Simulation summary

compound, space group, system, functional, result
ZrCrN2, P-6, -, SevenNet-l3i5 (machine-learned potential), min. optical phonon freq. at Γ (imag. as negative) 93.36 cm^-1
PbPdCo2O4, P2/m, -1.5% uniaxial strain along [010], PBEsol, lattice constant a 4.899 Å; b lattice parameter 2.871 Å; cell length c 6.570 Å; density 9.183 g/cm3; mean NN distance 1.971 Å; shortest O nearest-neighbour distance 1.852 Å